Computed values

Sc$_2$In$_3$BN$_6$ (P3m1, #156) | PBEsol (remark: doubtful) | hole mass (harmonic mean over directions) 1.306 m_e
Na$_2$ScCrO$_4$ (P2/m, #10) | r2SCAN | hole mass (harmonic mean over directions) 2.512 m_e | largest spin moment on one atom 2.865 μB
PbTeO$_3$ (P2$_1$/c, #14) | MS2 | hole mass (harmonic mean over directions) 1.409 m_e
Rb$_2$Pt$_3$S$_4$ (Fmmm, #69), (001) plane strained biaxially by -2% | PBEsol (remark: doubtful) | hole mass (harmonic mean over directions) 1.739 m_e
Sr$_2$SOCl$_2$ (C2, #5) | HSE06+D3 (remark: doubtful) | hole mass (harmonic mean over directions) 2.062 m_e
ordered AlAs$_{0.8}$P$_{0.2}$ (I-4, #82) | PBEsol | hole mass (harmonic mean over directions) 0.256 m_e | shear modulus (Hill average) 40.46 GPa | Young's modulus (Hill average) 102.9 GPa | elastic constant C11 120.7 GPa | elastic constant C12 47.77 GPa
SrB$_2$PtO$_6$ (R-3, #148), (0001) plane strained biaxially by -2.4% | TASK | hole mass (harmonic mean over directions) 2.504 m_e
Sn$_3$SiS$_4$Se$_4$ (P2/m, #10), (100) plane strained biaxially by +1.5% | rev-vdW-DF2 | hole mass (harmonic mean over directions) 0.755 m_e | energy relative to the unstrained cell 4.369 meV/atom | mean in-plane stress, positive in tension 1.957 GPa
NaInS$_2$ (I-42d, #122) | r²SCAN+rVV10 | hole mass (harmonic mean over directions) 0.704 m_e
TlMnF$_3$ (Pm-3m, #221) | mBJ (remark: doubtful) | hole mass (harmonic mean over directions) 5.103 m_e
KMg4PAs2 (P4/mmm), at 4 GPa | LDA (remark: doubtful) | hole mass (harmonic mean over directions) 0.539 m_e
C$_4$H$_5$BrN$_2$O (P-1, #2), (001) plane strained biaxially by -1% | r²SCAN+D3(BJ) | hole mass (harmonic mean over directions) 3.183 m_e | energy relative to the unstrained cell 0.120 meV/atom | mean in-plane stress, positive in tension -0.189 GPa
CsCrTe$_2$ (R3m, #160), (0001) plane strained biaxially by +0.5% | r2SCAN | hole mass (harmonic mean over directions) 0.701 m_e | largest spin moment on one atom 3.418 μB | energy relative to the unstrained cell 0.321 meV/atom | mean in-plane stress, positive in tension 0.340 GPa
ScTaN2O (P4mm) | BEEF-vdW (remark: doubtful) | hole mass (harmonic mean over directions) 0.651 m_e
BaSb2O6 (C2/c) | N12 | hole mass (harmonic mean over directions) 2.248 m_e
MgHgGe$_2$P$_4$ (I-4, #82), under uniaxial strain of +2.4% in the [001] direction | PBEsol | hole mass (harmonic mean over directions) 0.190 m_e | median energy of the optical transitions 3.378 eV | energy relative to the unstrained cell 2.107 meV/atom | uniaxial stress, positive in tension 1.355 GPa
6H-SiC (P6$_3$mc, #186), [11-20], [1-100] shear strain component = +5.4% | GFN1-xTB (tight binding) | hole mass (harmonic mean over directions) 0.980 m_e | energy relative to the unstrained cell 14.05 meV/atom | shear stress 7.384 GPa [lab value: unstrained SiC (6H, P63mc): hole mass = 1 m_e]
AuCl$_3$ (P2$_1$/c, #14), (001) plane strained biaxially by -1% | r²SCAN+D3(BJ) | hole mass (harmonic mean over directions) 1.778 m_e | energy relative to the unstrained cell 0.441 meV/atom | mean in-plane stress, positive in tension -0.157 GPa
Cu6TaVTe8 (P-4m2), +3% biaxial strain in the (110) plane, other dimensions held | r2SCAN | hole mass (harmonic mean over directions) 0.463 m_e | energy relative to the unstrained cell 10.42 meV/atom | mean in-plane stress, positive in tension 2.114 GPa
Bi3O4Br (P4/mmm) | vdW-DF3-opt2 | hole mass (harmonic mean over directions) 2.961 m_e | shear modulus (Hill average) 34.47 GPa | Young's modulus (Hill average) 88.33 GPa | elastic constant C11 143.0 GPa | elastic constant C12 81.42 GPa
C$_6$H$_2$F$_4$O$_2$ (P2$_1$/c, #14), (010) plane strained biaxially by +3% | rVV10 (remark: doubtful) | hole mass (harmonic mean over directions) 7.499 m_e
PbCdSe2 (P3m1), at 2 GPa | PBEsol | hole mass (harmonic mean over directions) 0.828 m_e
PbS (P6$_3$mc, #186), under biaxial strain of +2% in the (0001) plane, other dimensions fixed | rev-vdW-DF2 (remark: doubtful: the gap is so narrow that the bands may be inverted) | hole mass (harmonic mean over directions) 0.380 m_e [lab value: unstrained PbS (halite, Fm-3m): hole mass = 0.1 m_e (density-of-states)]
Cs$_2$PbCl$_5$Br (I4mm, #107) | r²SCAN+D3(BJ) (remark: doubtful) | hole mass (harmonic mean over directions) 1.456 m_e